Computed values

rhombohedral AsO6PY2 (R3m), using the Sc2AsPO6 cell parameters by HSE06 → computed minimum direct energy gap 5.125 eV
monoclinic RhSnTe (P2_1/c), +3% (010) biaxial strain by OFR2 → computed minimum direct energy gap 0.462 eV
RbLa2TlSe4 (P-6m2) by HSE12s → computed minimum direct energy gap 3.185 eV, directionally averaged hole effective mass (harmonic mean) 0.990 m₀
monoclinic GaLa2N6Sc3 (Pm) by evGW@r2SCAN → computed minimum direct energy gap 0.816 eV
rhombohedral Pb5STe4 (R-3m) by vdW-DF-cx → computed minimum direct energy gap 0.727 eV
rhombohedral La2MgO6Si (R-3) by LDA → computed minimum direct energy gap 4.112 eV
hexagonal C2CsNiRb (P-6m2) by r²SCAN → computed minimum direct energy gap 0.790 eV
monoclinic Pb2SeSn3Te5Zn (Cm) by HSE06 → computed minimum direct energy gap 1.028 eV
HT-CCuN (R3m), using the AgCN cell parameters by HSE06+D3 (remark: doubtful: it relaxed to a cell whose proportions differ from the given one's by over 8%) → computed minimum direct energy gap 4.691 eV, directionally averaged hole effective mass (harmonic mean) 2.963 m₀, G_Hill 9.55 GPa, polycrystalline Young's modulus (Hill) 20.48 GPa, elastic stiffness constant C11 5.78 GPa, elastic stiffness constant C12 1.75 GPa
monoclinic SnTe4Y2 (Cm), P = 2 GPa by revM06 → computed minimum direct energy gap 2.331 eV
CdZnO2 (I41/amd), at 2.5 GPa by r²SCAN → computed minimum direct energy gap 1.836 eV
tetragonal As2CsMg4P (P4/mmm) by DD-r2SCANH → computed minimum direct energy gap 2.192 eV